{"compound": "Mn2PtSn", "space_group": "No. 216", "method": "PBEsol+DMFT", "remark": "not the ground state", "largest lasting moment of a d shell in the paramagnet [μB]": 3.792, "largest instantaneous moment of a d shell [μB]": 3.898}
{"compound": "SrLaNi2Sb2", "space_group": "P-3m1", "method": "DFT (PBEsol)", "density of states within about 0.2 eV of the Fermi level [states/eV per atom]": 0.688, "shear modulus (Hill average) [GPa]": 28.73, "Young's modulus (Hill average) [GPa]": 76.25, "elastic constant C11 [GPa]": 128.0, "elastic constant C12 [GPa]": 86.23, "elastic constant C13 [GPa]": 44.32}
{"compound": "BaMg2Pt", "space_group": "R3m", "method": "MACE-MPA-0 (machine-learned potential)", "remark": "without LO-TO splitting", "highest zone-center phonon [cm⁻¹]": 294}
{"compound": "TiTaWPt", "space_group": "No. 216", "method": "PET-MAD-S 1.6 (machine-learned potential)", "formation energy [eV per atom]": -0.41}